{"compound": "SiGe2C", "space_group": "P-4m2", "system": "uniaxial strain ε = +1.5% along [100]", "method": "optB88-vdW", "density of states within about 0.2 eV of the Fermi level [states/eV per atom]": 0.063, "energy relative to the unstrained cell [meV/atom]": 2.010, "uniaxial stress, positive in tension [GPa]": 2.454}
{"compound": "chromium manganese boride CrMnB8", "space_group": "P2/m", "method": "SevenNet-l3i5 (machine-learned potential)", "lowest optical phonon at the zone centre (negative if imaginary) [cm⁻¹]": 207.6}
{"compound": "cobalt magnesium titanium oxide CoMgTi4O8", "space_group": "F-43m", "method": "DFT-PBEsol", "spin polarisation near the Fermi level [%]": -30.37}
{"compound": "HFeSe2", "space_group": "Pnnm", "system": "(100) in-plane biaxial strain of +4.5%", "method": "DFT-PBE", "calculated band gap [eV]": 0.00}
{"compound": "zirconium boride ZrB12", "space_group": "Fm-3m", "method": "DFT-PBE", "remark": "doubtful: it includes the strain energy of another functional's geometry", "energy of formation [eV/atom]": -0.22}
{"compound": "BiSbTe3", "space_group": "Cm", "method": "PBE+D3(BJ)", "energy of formation [eV/atom]": -0.18}
{"compound": "GeSi3C3Sn", "space_group": "P3m1", "system": "at a pressure of 2 GPa", "method": "GFN1-xTB (tight binding)", "volume [Å³/atom]": 13.7}
{"compound": "Bi4Sb2Te9", "system": "ultrathin sheet, -1% in-plane biaxial strain", "method": "PET-OMat-S+D3(BJ) (machine-learned potential)", "energy relative to the unstrained cell [meV/atom]": 1.299, "mean in-plane stress, positive in tension [N/m]": -0.642}
{"compound": "lead bismuth tantalum oxide Pb2BiTaO6", "space_group": "Pmm2", "method": "PBE0@PBE", "calculated smallest direct gap [eV]": 3.220}
{"compound": "platinum palladium telluride PtPdTe4", "space_group": "P2_1/c", "system": "uniaxial strain ε = +1.2% along [001]", "method": "DFT (LDA)", "volume [Å³/atom]": 23.9}
{"compound": "KLaHfTiO6", "space_group": "Pmm2", "system": "(100) in-plane biaxial strain of +1.2%", "method": "DFT-PBEsol", "volume [Å³/atom]": 13.0}
{"compound": "Ag2Cu3NiSn2", "space_group": "Pm", "method": "PET-OMat-S (machine-learned potential)", "volume [Å³/atom]": 15.8}
{"compound": "TiSn2S6", "system": "sheet, +1.5% biaxial strain in its plane", "method": "DFT-PBE", "hole mass (harmonic mean over directions) [m_e]": 0.350, "energy relative to the unstrained cell [meV/atom]": 4.147, "mean in-plane stress, positive in tension [N/m]": 1.185}
{"compound": "SnGeO4", "space_group": "I-4m2", "system": "+1.2% uniaxial strain along [001]", "method": "HSE06@PBE", "calculated band gap [eV]": 2.58}
{"compound": "lanthanum yttrium aluminum oxide La3YAl4O12", "space_group": "Im-3m", "system": "at a pressure of 12 GPa", "method": "DFT-PBEsol", "remark": "without LO-TO splitting", "top optical phonon [cm-1]": 819}
{"compound": "barium zirconium titanium oxide Ba2ZrTiO6", "space_group": "Fm-3m", "method": "DFT-PBE", "remark": "without LO-TO splitting", "top optical phonon [cm-1]": 748}